First-principles data

rMS-RPBEl run on hexagonal Hf6SnBi2 [No. 190] (remark: doubtful: it includes the strain energy of another functional's geometry) finished: energy relative to the P-62m order with 50% unlike pairs = 30.25 meV/atom